{"compound": "aluminium nitride", "system": "complex of Be substituting for Al and C substituting for N (BeAl–CN), charge +1, spin 1/2, about Cs symmetry, nucleus: Al with 4 N at 1.87 to 2.02 Å, 3.0 Å from the atom with the most spin, mean of 2 alike", "method": "PBEsol on HSE06 geometries", "remark": "this charge is never the stable one", "²⁷Al CQ [MHz]": 9.30, "spin-up minus spin-down electron count in the atom's Voronoi cell [electrons]": 0.019}